First-principles data

R-3m RbLaSe2(0001) on P4mm BaTiO3(210), fit 2 | r²SCAN+rVV10 | work of interfacial separation: 0.502 J m-2 | minimum distance across the interface d_min: 2.69 angstrom | interface dipole: -2.12 eV
InP(110)/Ba2ZrS4(001) interface | r²SCAN+rVV10 | work of interfacial separation: 0.484 J m-2 | minimum distance across the interface d_min: 2.58 angstrom | interface dipole: 1.51 eV
Pm-3m CsCl(110) on I-42d CuInSe2(110) | r²SCAN+rVV10 | work of interfacial separation: 0.340 J m-2 | minimum distance across the interface d_min: 2.69 angstrom | interface dipole: -2.37 eV
GaN covered by a-Hf0.9Lu0.1O1.95 | r²SCAN with hybrid band edges (remark: a learned potential made the glass) | valence band discontinuity ΔE_v (positive if higher in GaN): 1.21 eV
LaNi2(110)/KNdS2(10-14) interface | r²SCAN+rVV10 | minimum distance across the interface d_min: 2.16 angstrom | interface dipole: 0.160 eV
Mo on AlSb(001) | DFT-r2SCAN | interface energy: 1.02 J m-2
R-3m Sb(0001) on R-3m Ba3V2O8(0001) | r²SCAN+rVV10 with HSE06 band edges (remark: this method failed a lab check: a barrier's change between two metals on one substrate) | Φ_Bn: 3.63 eV | Φ_Bp: 1.71 eV
ZrCuGeAs (space group P4/nmm) | DFT-r2SCAN | calculated bandgap: 0.0 eV
P21212 Pd7Se4(100) on Pmc21 AlGaN2(100) [wurtzite (11-20)] | r²SCAN+rVV10 with HSE06 band edges (remark: this method failed a lab check: a barrier's change between two metals on one substrate) | Φ_Bn: 2.37 eV | Φ_Bp: 2.02 eV
P-3m1 Sb2Te(0001) on I41md NbAs(103) | r²SCAN+rVV10 | work of interfacial separation: 0.838 J m-2 | minimum distance across the interface d_min: 2.78 angstrom | contact potential difference: -0.301 eV
monolayer WS2 on TiS2 | r²SCAN+rVV10 | work per unit area to rigidly separate the interface: 0.281 J m-2 | interlayer spacing at the contact: 3.32 angstrom | contact work function: 5.95 eV | VL shift on addition of the two-dimensional layer: -0.219 eV
In0.75Al0.25As0.5Sb0.5–InAs1−xSbx (x = 0.625) heterointerface, strained to InAs0.375Sb0.625 (001) | HSE06 with spin–orbit coupling (remark: a layer has next to no gap) | conduction band discontinuity ΔE_c (positive if higher in InAs0.375Sb0.625): -0.258 eV | valence band discontinuity ΔE_v (positive if higher in In0.75Al0.25As0.5Sb0.5): -0.100 eV | calculated energy gap of In0.75Al0.25As0.5Sb0.5: 0.331 eV | calculated energy gap of InAs0.375Sb0.625: -0.0267 eV
Ti3Al(0001)/Pt2Si3(0001) interface | r²SCAN+rVV10 | work of interfacial separation: 3.54 J m-2 | minimum distance across the interface d_min: 2.38 angstrom | contact potential difference: -0.0898 eV
AlAs1−xSbx (x = 0.9375)–InP1−xSbx (x = 0.5) heterointerface, strained to Al0.0625Ga0.9375Sb (001) | HSE06 with spin–orbit coupling | conduction band discontinuity ΔE_c (positive if higher in InP0.5Sb0.5): -0.898 eV | valence band discontinuity ΔE_v (positive if higher in AlAs0.0625Sb0.9375): -0.130 eV | calculated energy gap of AlAs0.0625Sb0.9375: 1.51 eV | calculated energy gap of InP0.5Sb0.5: 0.480 eV
BaMg5Zn2 (001) surface (space group Immm) | DFT-r2SCAN | surface energy: 0.8 J m-2
Tm/In2AsP(001) metal-semiconductor junction | r²SCAN with HSE06 band edges (remark: this method failed a lab check: a barrier's change between two contacts on one III–V crystal; this method failed a lab check: a barrier's change between two nitrides or other such compounds on Si or Ge; 4f levels left out) | Φ_Bn: -0.263 eV | Φ_Bp: 1.01 eV
F-43m InP(110) on P4/nmm LaCuOSe(102) | r²SCAN+rVV10 with HSE06 band edges | valence band discontinuity ΔE_v (positive if higher in InP): -0.0551 eV | conduction band discontinuity ΔE_c (positive if higher in InP): -1.30 eV
Pm-3m AuZn(110) on Pa-3 MgSe2(100) | r²SCAN+rVV10 (remark: this method failed a lab check: work of separation) | work of interfacial separation: 0.847 J m-2
YN(100)/rhombohedral Al2O3(01-12) interface | r²SCAN+rVV10 | work of interfacial separation: 3.00 J m-2 | minimum distance across the interface d_min: 2.04 angstrom | interface dipole: -1.50 eV
Cu2S(100)/CdTe(110) interface | r²SCAN+rVV10 | work of interfacial separation: 0.305 J m-2 | minimum distance across the interface d_min: 2.58 angstrom | interface dipole: 0.159 eV
Nb(110) contact on Bi2MgO6(100) | r²SCAN+rVV10 with HSE06 band edges (remark: this method failed a lab check: a barrier's change between two metals on one substrate) | Φ_Bn: -1.06 eV | Φ_Bp: 2.13 eV
InAs(110)/Ca3SnO(110) interface | r²SCAN+rVV10 | work of interfacial separation: 1.05 J m-2 | minimum distance across the interface d_min: 2.69 angstrom | interface dipole: 2.25 eV
PbSe(110)/Sr2B2O5(001) interface | r²SCAN+rVV10 | work of interfacial separation: 0.553 J m-2 | minimum distance across the interface d_min: 2.42 angstrom | interface dipole: 1.52 eV
P-3m1 Ge2Sb2Te5(0001) on P-3m1 SnS2(0001) | r²SCAN+rVV10 with HSE06 band edges | valence band discontinuity ΔE_v (positive if higher in Ge2Sb2Te5): 2.08 eV | conduction band discontinuity ΔE_c (positive if higher in Ge2Sb2Te5): 0.133 eV
hawleyite (CdS) | DFT-r2SCAN | density ρ: 4.72 g cm⁻³ | formation energy with respect to competing phases: -414 meV/atom | cohesive energy E_c: 2.82 eV/atom; vs measured: density 4.82 g/cm³ (cubic); CdS (P63mc): cohesive energy 2.84 eV per atom (heats of formation)
double perovskite Ba2YSbO6, start: r²SCAN | GW (G0W0@r²SCAN) | calculated bandgap: 6.3 eV
P63/mmc BN(0001) on Immm CsO(011) | r²SCAN+rVV10 | work of interfacial separation: 0.233 J m-2 | minimum distance across the interface d_min: 3.44 angstrom | interface dipole: 0.0744 eV
As2Te3(001)/hexagonal MoTe2(0001) heterojunction | r²SCAN+rVV10 with HSE06 band edges | valence band discontinuity ΔE_v (positive if higher in As2Te3): 0.343 eV | conduction band discontinuity ΔE_c (positive if higher in As2Te3): -0.201 eV
Mo2C(010)/Mo(110) interface, fit 2 | r²SCAN+rVV10 | work of interfacial separation: 5.19 J m-2 | minimum distance across the interface d_min: 2.09 angstrom | contact potential difference: -0.175 eV
Pm-3n V3Ge(100) on I4/mmm Ca4Bi2O(001) | r²SCAN+rVV10 | minimum distance across the interface d_min: 3.00 angstrom | interface dipole: 0.877 eV
NiGa/ZnSe(110) metal-semiconductor junction | DFT-r2SCAN | interface energy: 1.10 J m-2
Zr2InN(0001)/YGe(111) interface | r²SCAN+rVV10 | work of interfacial separation: 2.99 J m-2 | minimum distance across the interface d_min: 2.69 angstrom | contact potential difference: 0.798 eV